First-principles data

## W atom dissolved interstitially in amorphous W₃₉Si₂₃N₃₈, relaxed from the largest voids, mean over sites
RPBE on r2SCAN geometries results
remark: the same calculation in r2SCAN missed its lab check; a learned potential made the glass; the glass settled further at some sites; other atoms move most in some hops; single hops understate the barrier to diffusion
minimum migration energy for one hop: 1.83 eV
transition-state solution energy for the easiest hop, relative to bulk tungsten: 2.42 eV

## Nb atom dissolved interstitially in amorphous Ru₅₀Ta₅₀, relaxed from the largest voids, mean over sites
PBEsol on r2SCAN geometries results
remark: the same calculation in r2SCAN missed its lab check; a learned potential made the glass; other atoms move most in some hops; single hops understate the barrier to diffusion
minimum migration energy for one hop: 1.45 eV